r2SCAN meta-GGA predicts that the Li_Mg–V_O center in rocksalt magnesium oxide (charge state +1) (remark: such values missed their lab check, which had only other elements; the frozen core may make Mg's shifts 10 to 20% too large) has an initial-state Mg 2p binding-energy shift from the perfect crystal (mean over 4 atoms 2.6 Å from the defect's centre) of 0.68 eV, an initial-state Mg 2p binding-energy shift from the perfect crystal (one atom 3.5 Å from the defect's centre) of 0.76 eV and an initial-state Mg 2p binding-energy shift from the perfect crystal (mean over 4 atoms 3.7 Å from the defect's centre) of 0.23 eV.